DFT results

Sr2Pb [Pnma] by PBE -> net magnetic moment μ 0.0 μB/atom
Ti6AlSn [P-6m2] by PBE -> net magnetic moment μ 0.0 μB/atom
KTlMnCl6 [R3] by r2SCAN+U -> net magnetic moment μ 0.0 μB/atom
Na2Ca3Al2F14 [I213] by r2SCAN0 -> net magnetic moment μ 0.0 μB/atom